Task: estimate the DFT-HSE06 result for the Zr-N pair (Zr_La–N_O) in hexagonal La2O3 (No. 164) (charge +3, spin 1/2, on the O site with 4 La at a mean 2.39 Å, about C1 symmetry, nucleus: La with 6 O at 2.33 to 2.74 Å and 1 N at 2.57 Å, 2.57 Å from the atom with the most spin) (remark: the isotropic part lacks core polarization).
Answer: smallest-magnitude principal value of the HFC tensor A(¹³⁹La) -6.56 MHz, middle eigenvalue of the ¹³⁹La hyperfine interaction tensor (ordered by absolute value) -10.6 MHz and eigenvalue of the ¹³⁹La hyperfine interaction tensor with the largest absolute value -11.8 MHz